First-principles data

Crystal & Space group & System & Functional & Result \\
\hline
intermetallic RhNi$_{3}$Al$_{4}$ & P4/mmm & - & DFT-HSE06 & D(E) averaged from about 0.2 eV below to about 0.2 eV above E$_{F}$ 0.359 states/eV per atom; G$_{VRH}$ 68.18 GPa; VRH-averaged elastic modulus E 181.7 GPa; elastic constant C$_{11}$ 210.4 GPa; elastic constant C$_{12}$ 163.2 GPa; elastic constant C$_{13}$ 160.8 GPa \\
InCoS$_{2}$ (indium cobalt sulfide) & P6$_{3}$/mmc & - & DFT-PBEsol & calculated electronic band gap 0.00 eV \\
CuSn3O4 & P4mm & +2% biaxial strain in the (001) plane, other dimensions held & r²SCAN+rVV10 & D(E) averaged from about 0.4 eV below to about 0.4 eV above E$_{F}$ 0.224 states/eV per atom; strain energy 8.612 meV atom⁻¹; direction-averaged in-plane stress σ$_{ip}$ (positive for tension) 4.363 GPa \\
intermetallic La$_{2}$Pd$_{2}$In & P4/mbm & - & DFT-PBEsol & density 8.427 g/cm^3; nearest-neighbor distance averaged over all atoms 2.915 angstrom; cell length a 7.795 angstrom; c lattice constant 3.927 angstrom; mean La-site bond distance (CN = 6) 3.040 angstrom \\